Computed values

| Compound | Symmetry | Case | Method | Volume change [%] |
|---|---|---|---|---|
| rhombohedral KNbO3 | R3m | under 4 GPa pressure | DFT (PBEsol) | -2.610 |
| stishovite (SiO2) | P42/mnm | under 2.5 GPa pressure | DFT (PBEsol) | -0.847 |
| AlB2-type ScB2 | - | under 5 GPa pressure | DFT (PBEsol) | -2.369 |
| cristobalite-type BPO4 | I-4 | under 4 GPa pressure | DFT (PBEsol) | -6.579 |
| WC-type NbN | - | under 1.5 GPa pressure | DFT (PBEsol) | -0.441 |
| hexagonal ZnS | - | under 4 GPa pressure | DFT (PBEsol) | -4.421 |
| CaMg2Bi2 | P-3m1 | under 4 GPa pressure | DFT (PBEsol) | -8.399 |
| wurtzite CdS | P63mc | under 1.5 GPa pressure | DFT (PBEsol) | -2.271 |